Computed values

compound, space group, case, theory, remark, result, measured
FeCrBr6, #146, -, rev-vdW-DF2, not the ground state, largest spin moment on one atom 3.734 μB, -
Sc2Se2Te, -, isolated sheet, GGA-PBE, -, lattice constant a 3.947 Å; height between the outermost atoms 6.469 Å, -
TiSiN2O(010) surface, #9, 8.7 Å thick film, GGA-PBEsol, -, surface energy 1.6 J/m2, -
hcp Y(10-10) surface, #194, 15.6 Å thick film, r2SCAN+rVV10, -, surface energy 1.1 J/m2, -
Sn3STe2, P-3m1, "neutral Te vacancy, 24-atom cell, from the pure elements", LAK, doubtful: it includes the strain energy of another functional's geometry, formation energy 0.7 eV, -
alpha-ThSi2-type SrSi2(100) surface, -, 6.6 Å thick film, GGA-PBEsol, -, surface energy 0.9 J/m2, -
CdNi2O4, Fd-3m, -, DFT-LDA, -, density of states within about 0.4 eV of the Fermi level 0.621 states/eV per atom; spin polarisation near the Fermi level 49.01 %; largest spin moment on one atom 0.595 μB, -
alpha-SnO, #129, "isolated sheet, 1 ML", PBE+D3(BJ), -, electron affinity 2.4 eV, "SnO (P4/nmm): electron affinity = 3.8 eV (printed film about 4 nm thick, UPS)"
AgMo, #11, -, GGA-PBEsol, -, density of states within about 0.2 eV of the Fermi level 0.530 states/eV per atom; mean Fermi velocity 4.930 10⁵ m/s; shear modulus (Hill average) 67.04 GPa; Young's modulus (Hill average) 178.8 GPa; Poisson's ratio (Hill average) 0.334; longitudinal speed of sound in a polycrystal 5.037 km/s, -
SnZrS4, #10, "isolated sheet, 1 ML", PET-OMat-S+D3(BJ) (machine-learned potential), -, cleavage energy 0.4 J/m2, -
Ga3InSe2S2, #156, -, PBE+D3(BJ), -, volume 24 Å³/atom, -
Hf2ZnMgO6, #146, -, MACE-MPA-0+D3(BJ) (machine-learned potential), -, formation energy -3.1 eV/atom, -
orthorhombic Sb2Se3, #62, "isolated sheet, 1 ML", HSE06@PBE, -, theoretical band gap 1.3 eV, "bulk Sb2Se3 (orthorhombic, Pnma): band gap = 1.2 eV (0 K, approximate)"
Heusler SnRh2Mn(110) surface, -, 4.4 Å thick film, r2SCAN meta-GGA, -, work function 4.6 eV, -
VFeS2Te2, #8, "isolated sheet, 1 ML", PBE+D3(BJ), -, density of states within about 0.2 eV of the Fermi level 0.459 states/eV per atom; spin polarisation near the Fermi level -8.93 %; largest spin moment on one atom 0.989 μB, -
rutile HfO2(001) surface, #136, 4.8 Å thick film, HSE03, -, ionization energy 5.6 eV, -
Ga2Ni2S4BrCl3, -, isolated sheet, r2SCAN meta-GGA, -, net magnetic moment 0.0 μB/atom, -
Cu2ZrSc(110) surface, #123, 9.0 Å thick film, GGA-PBEsol, -, density of states within about 0.2 eV of the Fermi level 1.174 states/eV per atom, -
AgNaO2(100) surface, #12, 8.4 Å thick film, GGA-PBEsol, -, mean distance to the nearest neighbour 2.091 Å; distance between the film's outermost nuclei 6.157 Å; shortest distance between two atoms 1.996 Å, -
Al2SiO5, #58, "tin replacing aluminum (SnAl) (6-fold site), 1 of 8 replaced", MACE-MPA-0 (machine-learned potential), -, substitution energy 5.1 eV, -
CrNaSe2(11-20) surface, #166, 5.7 Å thick film, GGA-PBE, -, mean distance to the nearest neighbour 2.590 Å; distance between the film's outermost nuclei 4.275 Å; shortest distance between two atoms 2.431 Å, -
TiHfSiGe, #6, -, GGA-PBEsol, -, density of states within about 0.4 eV of the Fermi level 0.357 states/eV per atom, -
TaTiC2, #166, "neutral titanium vacancy (VTi), pure-element reservoirs, 28-atom supercell", PET-OMat-S (machine-learned potential), -, formation energy 5.8 eV, -
ZrCo2Si2, #139, -, GGA-PBEsol, -, formation energy -0.9 eV/atom, -
ScAl2InN4, Cm, -, PW91, doubtful: it includes the strain energy of another functional's geometry, energy of mixing from Sc3InN4 and Al3InN4 in the C2/m structure 47.29 meV/atom, -
NaSbSeTe, #31, "neutral interstitial selenium (Se_i), cell size N_atoms = 32", PBE+D3(BJ), "doubtful: the k-points may have missed a band edge, or a crossing of bands", theoretical widest gap near the Fermi level 0.289 eV; theoretical gap between filled and empty levels 0.289 eV, -
petříčekite (CuSe2), -, "(010) facet, 18.7 Å thick film", r2SCAN+rVV10, doubtful: it includes the strain energy of another functional's geometry, surface energy 0.4 J/m2, -
Hg2Na, -, "(10-10)-oriented slab, approx. thickness 14 Å, In instead of the outermost Hg", BLYP, -, work function 3.4 eV, -
ordered Ge0.5Si0.5O2(110) surface, #109, 8.6 Å thick film, r2SCAN meta-GGA, -, electron affinity 5.4 eV, -
ordered Ta0.5Nb0.5C, #187, "tungsten replacing niobium (WNb), 1 of 9 replaced", r2SCAN+SOC, doubtful: it includes the strain energy of another functional's geometry, substitution energy 0.3 eV, -
zinc-blende Si0.5Ge0.5, -, -, r2SCAN meta-GGA, doubtful: it includes the strain energy of another functional's geometry, formation energy 0.0 eV/atom, -
InGa5As6, Cm, "(010) surface, 6.2 Å film", GGA-PBE, -, mean distance to the nearest neighbour 2.503 Å; distance between the film's outermost nuclei 4.853 Å; shortest distance between two atoms 2.477 Å, -